As (arsenic) (space group C2/m, #12) | DFT-r2SCAN | electronic density of states near the Fermi level (within about 0.4 eV): 0.399 states/eV per atom
C15 NbCo2 (space group Fd-3m), Mo substituting for Nb, 1 in 8 | MS-B86bl | electronic density of states near the Fermi level (within about 0.4 eV): 1.447 states/eV per atom